DFT results

Task: estimate the DFT (r2SCAN) result for Ag2Cu(NO3)4 (P-1).
Answer: net magnetic moment μ 0.1 Bohr magnetons per atom

Q: What does DFT (r2SCAN) give for tetragonal La2AgZn7 intermetallic (P-4m2)?
A: The density of states at the Fermi level is 0.77 per eV per atom.

Q: What does r2SCAN+rVV10 give for monoclinic Y6Sb5Se (C2/m)?
A: The formation energy is -1.5 eV atom⁻¹.

Q: What does DFT (r2SCAN) give for WPdB (Cmcm)?
A: The V_zz(W) is 7.26 ×10²¹ V/m², the asymmetry parameter η of the W EFG tensor is 0.07, the V_zz(Pd) is -1.86 ×10²¹ V/m², the asymmetry parameter η of the Pd EFG tensor is 0.80, the unsigned quadrupole coupling constant (QCC) of Pd is 29.7 MHz and the highest nuclear quadrupole resonance frequency of palladium is 8.11 MHz.

Task: estimate the DFT (r2SCAN) result for tetragonal yttrium scandium tin carbide (YSc2SnC) (P4/mmm).
Answer: spectral extent of optical hyperbolicity 0.00 eV and average interband contribution to Im(ε) in the 800–2500 nm range 9.5

Q: What does DFT (r2SCAN) give for monoclinic La2YAg2 intermetallic (P21/m)?
A: The V_zz(Y) is 5.42 ×10²¹ V/m² and the asymmetry parameter η of the Y EFG tensor is 0.30.

Task: estimate the r2SCAN+rVV10 result for monoclinic C3H9Cl4SSb (C2/c).
Answer: average Bader charge of Sb 1.68 e, average Bader charge of C -0.18 e, average Bader charge of H 0.11 e, average Bader charge of S 0.39 e and average Bader charge of Cl -0.63 e

Task: estimate the DFT (r2SCAN) result for monoclinic Zr5Cr intermetallic (C2/m).
Answer: partial DOS of Zr 4d states at E_F per eV and Zr atom 1.23 and partial DOS of Cr 3d states at E_F per eV and Cr atom 0.52

Q: What does DFT (r2SCAN) give for tetragonal SrLaSn2 intermetallic (P4/mmm)?
A: The formation energy is -0.7 eV atom⁻¹.

Q: What does DFT (r2SCAN) give for orthorhombic ZrNb2Mo intermetallic (Immm)?
A: The real relative permittivity (n² − k²) at 633 nm is -4.1 and the imaginary part of the dielectric constant at a wavelength of 633 nm is 26.

Q: What does r2SCAN+U give for A-site-ordered perovskite EuCu3Fe4O12?
A: The ratio of bulk modulus to shear modulus is 2.11, the longitudinal wave velocity is 7.35 km/s, the transverse wave speed c_T is 3.96 km/s, the average sound velocity is 4.42 km/s, the Θ_D is 609 K and the minimum lattice contribution to the thermal conductivity is 1.8 W m-1 K-1.

Q: What does DFT (r2SCAN) give for rhombohedral DyAu3Al7 intermetallic (R-3c)?
A: The average Bader charge of Dy is 1.62 e, the average Bader charge of Au is -3.70 e and the average Bader charge of Al is 1.36 e.

Q: What does r2SCAN+rVV10 give for the 121Sb Mössbauer spectrum of orthorhombic Ba7SbS5 (Cmcm)?
A: The Sb IS vs. InSb is 1.03 mm/s, the Sb quadrupole coupling constant is 5.93 mm/s, the V_zz(Sb) is -13.5 ×10²¹ V/m² and the asymmetry parameter η of the Sb EFG tensor is 0.41.

Task: estimate the DFT (r2SCAN) result for cubic titanium nickel germanide (Ti6Ni16Ge7) (Fm-3m).
Answer: bare conduction-electron plasma energy E_p 2.01 eV, energy of the lowest-lying plasmon 19.05 eV, Q_LSP (−ε′/ε″) at 633 nm 0.11, solar energy absorption of an opaque layer 40 %, T_lum (film thickness 10 nm) 22 % and average interband contribution to Im(ε) in the 800–2500 nm range 48

Q: What does DFT (r2SCAN) give for Ca5In4Ga (P4/mmm)?
A: The reflectance (λ = 450 nm) is 57 %, the reflectance (λ = 550 nm) is 59 %, the reflectance (λ = 633 nm) is 70 % and the reflectance (λ = 650 nm) is 70 %.

Task: estimate the r2SCAN+rVV10 result for monoclinic C8H10Cu2F4N4O2 (P21/c).
Answer: nitrogen 2p occupation number per atom 3.2, band center ε_2p − E_VBM of occupied N states -5.18 eV, hydrogen 1s occupation number per atom 0.5, band center ε_1s − E_VBM of occupied H states -7.15 eV, fluorine 2p occupation number per atom 5.7 and band center ε_2p − E_VBM of occupied F states -3.75 eV

Q: What does hybrid DFT (HSE06) give for tetragonal calcium rhodium iridium germanide (CaRhIrGe2) (I-4m2)?
A: The computed energy gap is 0.0 eV.

Task: estimate the DFT (r2SCAN) result for BaPd3Ag2 (P6/mmm).
Answer: average Bader charge of Ba 1.34 e, average Bader charge of Pd -0.38 e and average Bader charge of Ag -0.09 e

Q: What does DFT (r2SCAN) give for hexagonal Ba2Zn6Sn3 intermetallic (P-62m)?
A: The CIE 1976 lightness is 80, the CIE a* is -1, the b* is -1 and the CIE 1976 a,b chroma is 2.

Q: What does DFT (r2SCAN) give for cubic radium magnesium ruthenium oxide (Ra2MgRuO6) (Fm-3m)?
A: The ε_2 at 0.5 eV excluding the intraband (Drude) term is 0.98, the ε_2 at 0.75 eV excluding the intraband (Drude) term is 0.31, the ε_2 at 1 eV excluding the intraband (Drude) term is 3.6, the ε_2 at 1.25 eV excluding the intraband (Drude) term is 7.0, the ε_2 at 1.5 eV excluding the intraband (Drude) term is 2.6 and the ε_2 at 2 eV excluding the intraband (Drude) term is 6.2.

Task: estimate the r2SCAN+rVV10 result for tetragonal barium silver indium antimonide (Ba2Ag3InSb4) (P-4m2).
Answer: real relative permittivity (n² − k²) at 633 nm 8.0 and imaginary part of the dielectric constant at a wavelength of 633 nm 14

Q: What does r2SCAN+rVV10 give for monoclinic C12H2F8N2S4 (P21/c)?
A: The DOS effective mass m_d* of the conduction band is 8.4 m_0, the effective density of states in the conduction band at room temperature is 6.1e+20 cm⁻³, the energy of the next conduction band above the lowest one is 0.00 eV, the effective mass of holes is 7.4 m_0, the hole density-of-states effective mass is 7.9 m_0 and the effective density of states for holes at room temperature is 5.6e+20 cm⁻³.

Q: What does r2SCAN+rVV10 shifted to the HSE06 gap give for orthorhombic C12H8Cl2CoN4 (Fdd2)?
A: The refractive index along the a axis at 589 nm is 1.89, the refractive index at 589 nm for light polarized along b is 1.95 and the index of refraction along c at a wavelength of 589 nm is 1.60.

Task: estimate the DFT (r2SCAN) result for tetragonal RuGa3 intermetallic (P42/mnm).
Answer: elastic stiffness constant C11 219 GPa, elastic stiffness constant C12 83.3 GPa, elastic stiffness constant C13 88.0 GPa, elastic stiffness constant C33 159 GPa, elastic stiffness constant C44 84.2 GPa and elastic stiffness constant C66 86.4 GPa